PdCl2 [P-3] | HSE06 | calculated band gap 1.83 eV
O6 Rb1 Ta1 Te1 [Imma] | HSE06 | calculated band gap 4.11 eV
Ga1 Ge2 K1 Se6 [P1] | HSE06 | calculated band gap 2.66 eV
PbZrO3 [R3c] | HSE06 | calculated band gap 4.07 eV
Be3 O4 Zn1 [P-43m] | r²SCANh | calculated band gap 6.09 eV
Bi1 N1 Zr3 [Cmcm] | r²SCAN | calculated band gap 0.00 eV
As1 Ba1 F1 Zn1 [P4/nmm] | DD-r²SCANH with spin-orbit coupling | calculated band gap 1.21 eV
Hg3 I3 P1 [Pm] | HSE06 | calculated band gap 1.71 eV